| Crystal | Case | Method | Remark | Heat of solution relative to bulk Ca [eV] | E_sol vs. isolated Ca atom [eV] |
|---|---|---|---|---|---|
| excess Ca atom in non-crystalline La2O3 | q = +2 e, Fermi level in mid-gap, arithmetic mean over the global-minimum sites of the cells | PBEsol on r2SCAN geometries | not checked against measurements; a learned potential made the glass; the glass settled further in some cells | -3.57 | -5.68 |